Computed values

## BiNaF4 (space group P3, no. 143)
r²SCAN results
theoretical density: 6.50 g cm⁻³
energy relative to competing phases: -24 meV atom⁻¹
cohesive energy: 3.91 eV/atom

## LaLi2As2 (space group P4/nmm, no. 129)
r²SCAN+rVV10 results
calculated energy band gap: 0.0 eV

## V3C2 (space group Cmcm, no. 63)
r²SCAN results
net spin moment: 0.0 μB per atom

## KAgZnF4 (space group I4mm)
HSE results
calculated energy band gap: 4.3 eV

## P3BrCl14 (space group I4/m)
r²SCAN+rVV10 results
theoretical density: 2.45 g cm⁻³
energy relative to competing phases: -8 meV atom⁻¹
cohesive energy: 2.49 eV/atom

## BeIr2YB (space group Fdd2, no. 43)
GGA-PBE results
net spin moment: 0.0 μB per atom

## ordered RaI0.5Br1.5 (space group Pmn21, no. 31)
DD-RSH-CAM with spin-orbit coupling results
calculated energy band gap: 5.9 eV

## ZnLu2S4 (space group Fd-3m, no. 227)
r²SCAN+rVV10 results
net spin moment: 0.0 μB per atom

## Ta2LuRbO7 (space group R3, no. 146)
r²SCAN results
theoretical density: 5.51 g cm⁻³
energy relative to competing phases: 156 meV atom⁻¹
cohesive energy: 6.78 eV/atom

## Cr2CoO6 (space group P42/mnm, no. 136)
r²SCAN+U results
enthalpy of formation: -1.7 eV/atom

## Mn3CuTlSe4 (space group Cmme, no. 67)
r²SCAN results
theoretical density: 5.30 g cm⁻³
energy relative to competing phases: 34 meV atom⁻¹
cohesive energy: 3.58 eV/atom

## LuAgF4 (space group P-1)
HSE results
calculated energy band gap: 4.4 eV

## TiO2 (space group I4/mmm)
r²SCAN results
theoretical density: 3.73 g cm⁻³
energy relative to competing phases: 44 meV atom⁻¹
cohesive energy: 6.73 eV/atom
lab value: TiO2 (phase not stated): cohesive energy = 1913 kJ/mol, or 6.609 eV per atom (enthalpy of atomisation at 298.15 K); TiO2 (tetragonal): density = 4.25 g/cm³ (theoretical (fully dense))

## ZnZr (space group Pm-3m, no. 221), (1 0 0) surface plane
r²SCAN results
surface energy γ: 2.0 J m⁻²

## MnTl2GeTe4 (space group I-42m, no. 121)
r²SCAN results
enthalpy of formation: -0.4 eV/atom

## Mn3SiC (space group I4/mcm, no. 140)
DFT-LDA results
maximum on-site magnetic moment: 0.79 Bohr magnetons
magnetization: 0.23 T
abs(P(E_F)): 16 %

## InI3 (space group P21/c)
r²SCAN+rVV10 results
theoretical density: 4.79 g cm⁻³
energy relative to competing phases: 33 meV atom⁻¹
cohesive energy: 2.33 eV/atom
lab value: density = 4.69 g/cm³ (monoclinic, 298 K), cohesive energy = 2.06 eV per atom (heats of formation)

## Be2BO3Br (space group P3, no. 143)
r²SCAN+rVV10 results
net spin moment: 0.0 μB per atom

## V3O5F (space group Pmn21, no. 31)
GGA-PBE results
theoretical density: 4.50 g cm⁻³
energy relative to competing phases: -5 meV atom⁻¹
cohesive energy: 6.11 eV/atom
N(E_F): 0.37 per eV per atom

## BiTi6Sb (space group Pmna, no. 53)
GGA-PBE results
bulk modulus B_0: 111 GPa

## CaTlBr3 (space group Pnma, no. 62)
HSE results
calculated minimum direct energy gap: 4.88 eV

## TlSbTe2 (space group R-3m, no. 166)
r²SCAN+rVV10 results
theoretical density: 7.25 g cm⁻³
energy relative to competing phases: -24 meV atom⁻¹
cohesive energy: 2.78 eV/atom
lab value: density = 7.26 g/cm³

## Pt2IrCeB (space group P4mm, no. 99)
r²SCAN results
modulus of rigidity (G): 66.9 GPa
Young's modulus: 181 GPa

## PtCo2 (space group Immm, no. 71)
r²SCAN results
net spin moment: 1.4 μB per atom

## Rb2LiAlF6 (space group R-3m)
GGA-PBE results
theoretical density: 3.69 g cm⁻³
cohesive energy: 4.53 eV/atom

## FeMoSi (space group Cmcm, no. 63)
GGA-PBE results
volume: 12 Å3/atom

## Fe2Li3O5 (space group C2/m, no. 12)
r²SCAN+U results
enthalpy of formation: -1.9 eV/atom

## Mn3K4F12 (space group I4/mmm, no. 139)
GGA-PBE results
theoretical density: 3.07 g cm⁻³
energy relative to competing phases: 9 meV atom⁻¹
cohesive energy: 4.17 eV/atom

## AcAlCl6 (space group P21/m, no. 11)
HSE results
calculated energy band gap: 6.3 eV

## SnCsCl3 (space group P-3m1, no. 164)
GGA-PBE results
theoretical density: 2.65 g cm⁻³
energy relative to competing phases: 58 meV atom⁻¹
cohesive energy: 3.08 eV/atom
lab value: SnCsCl3 (monoclinic, P21/c): density = 3.45 g/cm³ (single crystal, directly measured density)

## CaHfF6 (space group Fm-3m)
PBE0 results
volume: 19 Å3/atom

## zavaritskite (BiOF) (space group P4/nmm, no. 129)
GGA-PBE results
calculated minimum direct energy gap: 3.16 eV
lab value: band gap = 3.64 eV